A15 Mo₃Al (Pm3̄n, #223) / r2SCAN+rVV10 / electronic DOS in a window of about ±0.4 eV centered on the Fermi energy: 0.422 states/eV per atom
hexagonal VN (vanadium nitride) (P6₃/mmc, #194), O_N defect, 5.56% O-doped / DFT-PBEsol / electronic DOS in a window of about ±0.4 eV centered on the Fermi energy: 0.378 states/eV per atom
hexagonal HfNbAlC (P6̄m2, #187) / RPBE / electronic DOS in a window of about ±0.4 eV centered on the Fermi energy: 0.322 states/eV per atom
monoclinic TiPt₃Si₄ (Pm, #6), As_Si defect (site 1 of 4), 1 out of 16 / DFT-PBE / electronic DOS in a window of about ±0.4 eV centered on the Fermi energy: 0.513 states/eV per atom
InMnO3 (P63/mmc), Sn substituting for Mn, 25% Sn / DFT (LDA) (remark: not the ground state; doubtful) / electronic DOS in a window of about ±0.4 eV centered on the Fermi energy: 0.195 states/eV per atom / degree of spin polarisation around E_F: 1.07 %
rhombohedral Au₂S₃I (R3̄m, #166), neutral V_Au defect (6-fold site), 24-atom supercell / DFT-PBE (remark: doubtful) / electronic DOS in a window of about ±0.4 eV centered on the Fermi energy: 0.289 states/eV per atom
monoclinic PdNiSi₂ (P2₁/m, #11), neutral Niᵢ defect, 32-atom supercell / DFT-PBEsol / electronic DOS in a window of about ±0.4 eV centered on the Fermi energy: 0.320 states/eV per atom
trigonal Ta₂NbC₃ (P3̄m1, #164), neutral V_Nb defect, 24-atom supercell / DFT (LDA) / electronic DOS in a window of about ±0.4 eV centered on the Fermi energy: 0.278 states/eV per atom